DFT results

1. Sr₂Ni₅Si₃ in No. 164: r²SCAN magnetic moment per atom 0.00 μB/atom
2. K2SnF6 in P31c: r²SCAN magnetic moment per atom 0.00 μB/atom
3. AuSiAs in No. 160: r2SCAN+D4 density 7.43 g/cm^3
4. TaGeAs in No. 129: r²SCAN heat of formation -0.39 eV atom⁻¹
5. CsPd₅BiS₂ in No. 123: PBEsol minimum plasma energy ħω_p over all directions 0.74 eV, largest principal value of the plasma frequency tensor 4.44 eV, root-mean-square band velocity at E_F 4.97 10⁵ m/s, resistivity scaling figure of merit ρ_0 × λ 19.4 10⁻¹⁶ Ω m², ρ_0λ along the optimal transport axis 13.3 10⁻¹⁶ Ω m², ρλ along the worst axis 285.0 10⁻¹⁶ Ω m²
6. NaSrHg2Sn2 in P-6m2: anisotropic Eliashberg theory in PBEsol superconducting transition temperature from anisotropic Eliashberg theory 3.0 K
7. RbTaO2(OH)2 in Ama2: r²SCAN heat of formation -2.17 eV atom⁻¹
8. BaCu₂As₄ in No. 139, element: Ba: r2SCAN, harmonic softest optical mode frequency at the Γ point (r2SCAN, negative for an unstable mode) 46 1/cm, highest zone-centre mode frequency from r²SCAN, neglecting LO–TO splitting 262 1/cm, ω_min at cell-doubling q-points (r2SCAN, negative if imaginary) 20 1/cm, most negative vibrational frequency with the r2SCAN meta-GGA (0 if all frequencies are real) 0 1/cm, maximum phonon frequency (r2SCAN) 262 1/cm, average phonon frequency (r2SCAN) 130 1/cm
9. Suzuki phase Li₆MgF₈: r²SCAN heat of formation -3.26 eV atom⁻¹
10. Ba₂Sr₂Tl in No. 139: r²SCAN width of the photon-energy range with indefinite permittivity 0.00 eV, chroma 8, CIE L* 79, a* value 5, b* component in CIE L*a*b* color space 7, smallest principal value of ħω_p 1.84 eV
11. SnOBr2 in Immm: r2SCAN+rVV10 electron DOS mass 0.267 m_e, electron effective mass in the lightest direction 0.207 m_e, m*_e along the heaviest axis 0.317 m_e, CB to CB+1 separation ΔE at the CBM k-point 4.43 eV, density of states effective mass of holes m_dh 3.166 m_e, minimum eigenvalue of the hole effective-mass tensor 1.388 m_e
12. Heusler Pd₂TiAl: r²SCAN solar absorptivity of a planar surface 46 %, −ε_1/ε_2 at 633 nm 0.00, reflectance at 633 nm 46 %, T_vis (daylight, 10 nm thick film) 28 %, reflectance difference between polarizations at 633 nm 0 points, middle principal plasma frequency normalised by the highest 1